Computed values

1. clean rutile TiO2(110), surface O atom (bonded to 3 Ti, and to Ti of the adsorbate; 1.2 Å below the adsorbate-free surface's top heavy atom) beside the adsorbed product of the step TiCl4 → TiCl3* + Cl*, surface coverage 0.87 nm⁻²: r²SCAN on r²SCAN+rVV10 geometries (remark: the product may have lower forms) Bader charge of O (ground state) -1.23 e, Bader charge of O (with the core hole, counting its charge) -0.81 e
2. Si in place of C close to the boundary between the Al2O3 film and the 4H-SiC(0001) substrate, site bonded to 1 O + 3 Si, 0.5 Å into 4H-SiC from interface 2 on its C face (000-1) against Al2O3: TASK (remark: one site in one model; not converged with the cell's size; the same calculation in HSE06 missed its lab check) transition level above valence band of 4H-SiC (+1/0) 0.34 eV
3. hydroxylated hexagonal La2O3(0001) surface at a coverage of 10.0 OH nm⁻², Al atom (in AlClHO; bonded to O and Cl, and to 2 O of the surface) of the adsorbed product of the step O-AlCl2* + H2O → O-AlCl(OH)* + HCl (earlier: AlCl3 monomer binds at O-H and loses Cl as HCl), surface coverage 0.83 nm⁻²: HSE06 ΔSCF on r²SCAN+rVV10 geometries (remark: not checked against measurements; one of several forms of this termination; the surface is metastable, as it has a lower form; the product may have lower forms; a little less sure, as it converged slowly) core-level Al 2p3/2 binding-energy shift (relative to Al bonded to 3 Cl in gaseous AlCl3) -5.20 eV
4. beta-Si3N4 (space group P63/m), Si on N's site next to interstitial H, on the N site with 3 Si neighbours at a mean 1.74 Å, net spin 1 μB at charge +1 and 0 μB at charge 0: r²SCAN + one-dimensional multiphonon theory with HSE06 coupling (remark: one charge is never the lowest (negative U); such values missed their lab check badly, and real capture can be far faster) direct multiphonon capture cross-section at 300 K (hole capture at charge 0) 1.1e-15 cm²
5. aqueous cleavage of the Si-N bond of Si(SiH3)3-NHSiH3 (a cluster model of silicon-rich nitride) by water, 3 additional explicit water molecules, pure water, associative mechanism: LC-ωPBE-D3(BJ)/SMD//B3LYP-D4 (remark: this method missed its lab check) Gibbs energy of the reactant complex relative to the separated reactants (25 °C) 20.7 kJ/mol, Gibbs energy of the intermediate relative to the separated reactants (adduct, 25 °C) 105.8 kJ/mol, Gibbs energy of the product complex relative to the separated reactants (25 °C) 1.0 kJ/mol
6. Ga2O3 in the amorphous phase, Ga atom (bonded to 4 O; 3.45 Å from the defect) at an O vacancy holding two H (charge +2; as one H on metal and a hydroxyl; the missing O was bonded to 3 Ga; nearest metals Ga at 1.7 Å, Ga at 2.1 Å, Ga at 2.9 Å, Ga at 3.3 Å and Ga at 3.4 Å): LAK on r²SCAN geometries (remark: such values missed their lab check; a learned potential made the glass; the sign means little, as η is near 1) quadrupole coupling C_Q of ⁷¹Ga -19.5 MHz
7. amorphous oxide with a metal composition of In:Ga:Zn = 1:4:1, O atom (neighbours Ga at 1.88 Å (which has 4 O), Ga at 1.93 Å (4 O), In at 2.31 Å (6 O); 2.22 Å from the defect) at an O vacancy (charge +2; the missing O was bonded to 1 Ga and 2 Zn; nearest metals Ga at 2.2 Å, Zn at 2.4 Å, Zn at 2.6 Å, Ga at 3.2 Å and Ga at 3.5 Å), broadening of 1 eV, energy axis shifted so the ZnO peak matches experiment: LAK with a full core hole on r²SCAN geometries (remark: such values missed their lab check; a learned potential made the glass; includes a lasting rearrangement of the glass) onset of the O K-edge absorption (where the cross-section reaches 0.25 Mb) 531.49 eV, centroid of the O K-edge absorption (over 528 to 548 eV) 538.73 eV, peak energy of the O K-edge absorption (1st of 3 peaks) 532.7 eV, peak energy of the O K-edge absorption (2nd of 3 peaks) 536.4 eV, peak energy of the O K-edge absorption (3rd of 3 peaks) 541.3 eV
8. amorphous oxide with a metal composition of In:Ga:Zn = 1:1:2, O atom (bonded to 1 Ga and 3 Zn at 1.87 to 2.06 Å), pristine, quenched model 7: HSE06 on r²SCAN geometries (remark: such values missed their lab check; a learned potential made the glass) quadrupole coupling C_Q of ¹⁷O -2.99 MHz
9. cubic yttrium(III) oxide, Hf_Y–v_Y, charge -1, spin 1/2, on the Y site with 6 O at a mean 2.28 Å and the Y site with 6 O at a mean 2.28 Å, about C1 symmetry, nucleus: Y with 6 O at 2.21 to 2.37 Å, 2.28 Å from the atom with the most spin: PBEsol on HSE06 geometries (remark: this charge is never the stable one) net spin on the atom (in its Voronoi cell) -0.010 electrons
10. reaction ZrCl4(g) + 3 Al(CH3)3(g) → ZrAl3(s) + 5/2 C2H6(g) + 4 CH3Cl(g): r²SCAN+rVV10//rev-vdW-DF2 (remark: this method missed its lab check, putting depositions too far uphill) electronic reaction energy 2.92 eV, reaction free energy with each gas at 1 bar (200 °C) 2.72 eV, reaction free energy with each gas at 1 bar (300 °C) 2.62 eV, reaction free energy with each gas at 1 bar (400 °C) 2.55 eV
11. cadmium telluride, point defect Te_Cd, q = 0: r2SCAN (remark: such values missed their lab check, which had only other elements) initial-state Te 3d binding-energy shift from the perfect crystal (one atom 0.5 Å from the defect's centre) 0.72 eV, initial-state Te 3d binding-energy shift from the perfect crystal (mean over 3 atoms 3.0 Å from the defect's centre) 0.26 eV, initial-state Te 3d binding-energy shift from the perfect crystal (one atom 3.3 Å from the defect's centre) -0.64 eV, initial-state Cd 3d binding-energy shift from the perfect crystal (mean over 3 atoms 4.4 Å from the defect's centre) 0.01 eV, initial-state Cd 3d binding-energy shift from the perfect crystal (mean over 2 atoms 4.7 Å from the defect's centre) 0.07 eV, initial-state Te 3d binding-energy shift from the perfect crystal (mean over 3 atoms 5.0 Å from the defect's centre) 0.04 eV
12. amorphous SiO2 with a surface OH density of 4.1 nm⁻², C atom (in a molecule with no bond to the surface; bonded to 3 H and N; one of 4 alike) of intact adsorbed SiMe2(NMe2)2, surface coverage 0.69 nm⁻²: HSE06 ΔSCF on r²SCAN+rVV10 geometries (remark: not checked against measurements; one small patch, and a learned potential made the glass; the surface is metastable, as it has a lower form) core-level C 1s binding-energy shift (relative to C bonded to 3 H and N in gaseous SiMe2(NMe2)2) 0.40 eV
13. bare (10-10) face of AlN, C atom (in C2H6N; bonded to 3 H and N; C-N 1.43 Å) of reacted ZrCp(NMe2)3 (split into C9H17N2Zr (on Al and N) and C2H6N (on Al)), surface coverage 0.59 nm⁻²: r²SCAN on r²SCAN+rVV10 geometries (remark: other products may be lower) Bader charge of C (ground state) 0.32 e, Bader charge of C (with the core hole, counting its charge) -0.79 e, adsorbate's gain of Bader electrons with the core hole (which overstates the charge transfer) 0.17
14. magnesia, point defect Ga_Mg, charge state 0, S = 1/2, approximately Oh symmetry: DD-PBE0 on HSE06 geometries (remark: this charge is never the stable one) net spin on all the Ga atoms 0.40 electrons, net spin on all the Mg atoms 0.09 electrons, net spin on all the O atoms 0.52 electrons
15. bare m-HfO2(001) surface, Co atom (bonded to 7 C, and to 2 Hf of the surface) of intact adsorbed CoCp(CO)2, surface coverage 0.95 nm⁻²: HSE06 ΔSCF on r²SCAN+rVV10 geometries (remark: its lab check passed, but had no case like this; the surface is metastable, as it has a lower form; its calibration, in a metal, may not carry over; a bond of the surface opens; less sure for a transition metal in a compound) core-level Co 2p3/2 binding energy (from the vacuum level of the adsorbate-free surface, calibrated to one measured line) 785.23 eV
16. OH⁻-mediated Al–O bond scission in the Al2O3 model cluster AlCl2(H2O)-OAl(OH)2(H2O) in water, 3 more waters included explicitly, 1 mol dm⁻³ etchant, proceeds by hydrolysis: ωB97M-V/SMD//B3LYP-D4 (remark: this method missed its lab check; the change with temperature is unreliable; the metal has fewer neighbors than in many solids, so may react far more easily than its film; the metal may hold too few waters; ωB97M-V's barriers on metals are below measured ones; forms with a further bridge, which can be much lower, were left out) Gibbs energy barrier at 80 °C (largest rise from the reactants or any minimum reached first) 30.0 kJ/mol, log10 of the Eyring rate per bond in s⁻¹ (80 °C, 1 mol/L of etchant) 8.4
17. silyl-transfer reaction MoO2F2 + SiH2Cl2 → MoO2(SiHCl2)F + HF in the gas phase: transition-state theory with Eckart tunneling on PW6B95-D3(BJ)//ωB97X-D3(BJ) (remark: not checked against measurements) log10 of the rate constant in cm³ molecule⁻¹ s⁻¹ (300 °C, high-pressure limit) -30.1
18. amorphous oxide with a metal composition of In:Ga:Zn = 3:1:2, Ga atom (bonded to 4 O; 2.79 Å from the defect) at interstitial H (charge +1; as a hydroxyl; nearest metals Zn at 2.4 Å, In at 2.5 Å, Zn at 2.7 Å, In at 2.8 Å and Ga at 2.8 Å): LAK on r²SCAN geometries (remark: such values missed their lab check; a learned potential made the glass) quadrupole coupling C_Q of ⁷¹Ga 12.5 MHz
19. the gas-phase abstraction Al(CH3CH(CH3)O)(CH3)2 + CF3 → Al(CH3CH(CH2)O)(CH3)2 + CHF3: PW6B95-D3(BJ)//ωB97X-D3(BJ) reaction enthalpy at 298 K -10.3 kJ/mol
20. Ti on the Co site at the CSL interface between Si-terminated CoSi2(111) and Si-terminated 3C-SiC(111), one solute per 1.10 nm² of interface, lattice-matched at 9:13 surface cells with a 13.9° twist, mismatch strain of 1.5% and 1.5% taken up by SiC: r2SCAN (remark: not checked against measurements; an idealized interface, with no sites tried inside the SiC; may depend strongly on the coverage; the solute relaxes over 1 Å off that site) segregation energy from its most stable form, off the lattice sites beside an empty Co site, in bulk CoSi2 (negative if bound) (most stable site) -0.55 eV
21. an O vacancy near the interface of Al-doped HfO2/SiO2 on Si(001), 2.3 Å into the amorphous SiO2 from interface 2, the first interface of SiO2 with HfO2, total charge 0, reaction: Si-Si + H2 → Si-H + H-Si: HSE06 (remark: one path at one site in one model; an end point may not be fully relaxed; the path dips below its start; not checked against measurements) energy of the initial state relative to the neutral site alone and H2 in the gas 0.09 eV
22. amorphous oxide with a metal composition of In:Ga:Zn = 2:1:2, Zn atom (bonded to 4 O; 3.98 Å from the defect) at an O vacancy holding one H (charge +1; as H on metal; the missing O was bonded to 2 In and 1 Ga; nearest metals In at 2.0 Å, Ga at 2.0 Å, In at 2.1 Å, Ga at 3.2 Å and Zn at 3.6 Å): LAK on r²SCAN geometries (remark: such values missed their lab check; a learned potential made the glass; includes a lasting rearrangement of the glass) quadrupole coupling C_Q of ⁶⁷Zn 28.8 MHz
23. V_O defect in amorphous In-Ga oxide, In/Ga = 1/2, averaged across sites: HISS + transition-state theory with r²SCAN prefactors (remark: a learned potential made the glass; not checked against measurements; leaves out hops that are too fast for the theory, which lowers the mean) log10 of the lowest-barrier hop's rate per second (charge +2, the vacancy moves, at 100 °C) 1.4, log10 of the lowest-barrier hop's rate per second (charge +2, the vacancy moves, at 250 °C) 4.5, log10 of the lowest-barrier hop's rate per second (charge +2, the vacancy moves, at 400 °C) 6.4
24. diamond cubic Si (space group Fd-3m), Au on Si's site next to interstitial Li, charge +1, spin 3/2, about C3v symmetry, nucleus: Si with 3 Si at 2.34 Å and 1 Au at 2.42 Å, 2.42 Å from the atom with the most spin: HSE06 (remark: the ground state is unsure; the isotropic part lacks core polarization) principal ²⁹Si hyperfine value (smallest in size) -0.08 MHz, principal ²⁹Si hyperfine value (middle in size) -0.08 MHz, principal ²⁹Si hyperfine value (largest in size) -32.5 MHz